orthorhombic FeCu$_2$Al$_2$In$_2$ in F222 by r2SCAN meta-GGA -> density of states N(E) averaged over approximately E$_F$ ± 0.4 eV 0.296 states/eV per atom, degree of spin polarisation around E$_F$ -28.27 %, highest spin magnetic moment among all atomic sites 1.970 μ_B